Computed values

Crystal & Space group & System & Theory & Result \\
\hline
tantalum oxide Ta$_{4}$O & #139 & (100)-oriented surface & DFT (PBEsol) & surface energy 2.26 J/m² \\
Ca12Al8Sb15As & Pm & - & DFT (r2SCAN) & net magnetic moment μ 0.00 μB per atom \\
NaK$_{2}$PO$_{4}$ & #62 & - & DFT (r2SCAN) & bulk modulus 42 GPa \\
Mo$_{4}$SiO$_{8}$ & #216 & temperature: 300 & Boltzmann equation in r²SCAN & average lattice thermal conductivity at 300 K from the Boltzmann transport equation with r2SCAN 31.25 W/m-K; worst-direction phonon thermal conductivity k$_{ph}$ at 300 K (Boltzmann transport, r2SCAN) 31.25 W/m-K; ratio of maximum to minimum directional lattice thermal conductivity at 300 K from the Boltzmann transport equation with the r2SCAN functional 1.00; average frequency-normalised phonon linewidth at 300 K (Boltzmann transport, r2SCAN) 0.60 %; off-diagonal fraction κ$_{OD}$/κ$_{L}$ at 300 K (BTE, r2SCAN) 0.90 % \\
iron nickel boride FeNiB$_{2}$ & #31 & double counting: fixed, bands: r2scan, kelvin: 600 & r²SCAN+DMFT at 600 K with a fixed double counting & relative resistivity variation (assumed scattering rate 1/τ → 0.1/τ) 61 % \\
intermetallic TiZn$_{2}$Sn & #123 & - & DFT (r2SCAN) & net magnetic moment μ 0.00 μB per atom \\
PbMo4Re2Se8 & P-1 & - & r²SCAN+rVV10 & volume 21.0 Å3/atom \\
intermetallic BaMg$_{3}$Ag$_{2}$ & #191 & - & DFT (r2SCAN) & elastic shear modulus 18 GPa; Young's modulus 46 GPa \\